DFT results

crystal & case & theory & remark & result \\
\hline
a-InGaZnO$_4$ (low density, 4.75 g/cc) & In atom (neighbours O at 2.09, 2.11, 2.14, 2.14 and 2.29 Å; nearest metal Ga at 3.08 Å; 3.02 Å from the defect) at an O vacancy (charge +1; the missing O was bonded to 1 Ga and 2 Zn; nearest metals Ga at 1.8 Å, Zn at 2.6 Å, Zn at 2.8 Å, In at 3.0 Å and Ga at 3.7 Å) & LAK on r2SCAN geometries & not checked against measurements; a learned potential made the glass; the isotropic part lacks core polarization; this form is never the stable one in HSE06 & Fermi contact term for ¹¹⁵In -32.7 MHz; smallest-magnitude principal value of the ¹¹⁵In hyperfine tensor -30.2 MHz; middle eigenvalue of the In-115 hyperfine matrix (ordered by magnitude) -33.0 MHz; largest-magnitude principal value of the ¹¹⁵In hyperfine tensor -34.9 MHz \\
dehydrated amorphous SiO$_2$ with strained, exposed Si sites and 1.4 free OH/nm² & O atom (in C4H10O3P; bonded to P, and to Si of the surface) of reacted BuPO3H2 (split into C4H10O3P (on Si) and H (on O)), 0.69 nm⁻² coverage & PBEsol ΔSCF on r2SCAN+rVV10 geometries & its lab check passed, but had no case like this; one small patch, and a learned potential made the glass; the surface is metastable, as it has a lower form; other products may be lower & E$_B$(O 1s) (adsorbate-free surface E$_{vac}$ = 0, calibrated to one experimental line) 538.84 eV; O 1s chemical shift referenced to the substrate's own O 1s line 0.66 eV \\